First-principles data

| Crystal | Space group | measured | Functional | Remark | Bulk modulus B [GPa] |
|---|---|---|---|---|---|
| orthorhombic Rb$_{2}$TiSb$_{2}$ | Ibam | - | DFT (PBEsol) | - | 17 |
| tetragonal MgAl$_{2}$GeN$_{4}$ | I-42m | - | DFT (PBEsol) | - | 180 |
| SnPtS2Te2 | Imm2 | - | PET-OMat-S (machine-learned potential) | - | 30 |
| tetragonal Y$_{4}$IrAg$_{3}$ | P4/mmm | - | DFT (PBEsol) | - | 87 |
| SnZrPtSTe4Se | Cm | - | DFT (PBEsol) | - | 37 |
| HHgOF | Pmn21 | - | r2SCAN meta-GGA | - | 81 |
| orthorhombic RuNiGaAl | Pmmm | - | DFT (PBEsol) | - | 202 |
| tetragonal NiZnAs | P4/nmm | - | SevenNet-l3i5 (machine-learned potential) | - | 96 |
| monoclinic Pb$_{5}$SSe$_{2}$Te$_{2}$ | C2/m | - | DFT (PBEsol) | doubtful: it relaxed to a cell whose proportions differ from the given one's by over 8% | 51 |
| trigonal Mg$_{2}$GeO$_{4}$ | P-3m1 | Mg2GeO4 (olivine, Pnma): bulk modulus 122.6 GPa (298 K) | r2SCAN meta-GGA | - | 120 |
| Ir3RhCo4 | R3m | - | PET-OMat-S (machine-learned potential) | - | 247 |
| orthorhombic HfZr$_{2}$Ru$_{3}$Co$_{3}$Al$_{3}$ | Imm2 | - | DFT (PBEsol) | - | 198 |
| monoclinic PbCdBr$_{2}$I$_{2}$ | C2/m | - | rVV10 | - | 19 |
| cubic MoCoSi | F-43m | - | PET-OMat-S (machine-learned potential) | - | 177 |
| WCoGe2Si2 | P4/mmm | - | HSE06 hybrid DFT | - | 195 |
| cubic MnSnNi$_{6}$ | Fm-3m | - | PET-OMat-S (machine-learned potential) | - | 167 |